Q: What does r2SCAN+U+rVV10 give for MnIn2I8 (space group C2/m)?
A: The total magnetic moment per atom is 0.00 μ_B/atom.

Task: estimate the r2SCAN+rVV10 result for CuZn₂F₈ (space group P1̄).
Answer: total magnetic moment per atom 0.00 μ_B/atom

Q: What does r²SCAN give for Mn₃Pd₇Cu₂ (space group Fmmm)?
A: The total magnetic moment per atom is 0.00 μ_B/atom.

Q: What does r²SCAN give for RhPd14Pt (space group Amm2)?
A: The total magnetic moment per atom is 0.50 μ_B/atom.

Task: estimate the r2SCAN+rVV10 result for Rb₂UNpSe₆ (space group Fm3̄m).
Answer: total magnetic moment per atom 0.30 μ_B/atom

Task: estimate the r2SCAN+rVV10 result for Tl₃La₃US₈ (space group R3̄m).
Answer: total magnetic moment per atom 0.00 μ_B/atom

Task: estimate the r²SCAN result for La₃GaSi₃ (space group Imm2).
Answer: total magnetic moment per atom 0.14 μ_B/atom

Task: estimate the r2SCAN+U+rVV10 result for AgPb₂MnCl₈ (space group P2/m).
Answer: total magnetic moment per atom 0.00 μ_B/atom

Q: What does r2SCAN+rVV10 give for SrCuVTe₃ (space group P2₁/m)?
A: The total magnetic moment per atom is 0.34 μ_B/atom.

Task: estimate the r2SCAN+U result for Cs₃Ac₃PuO₈ (space group R3̄m).
Answer: total magnetic moment per atom 0.27 μ_B/atom

Q: What does r2SCAN+U+rVV10 give for Cs3Cu2HgCl9 (space group P-3m1)?
A: The total magnetic moment per atom is 0.06 μ_B/atom.

Q: What does r²SCAN give for Ag2UO2(PO4)2 (space group C2/m)?
A: The total magnetic moment per atom is 0.00 μ_B/atom.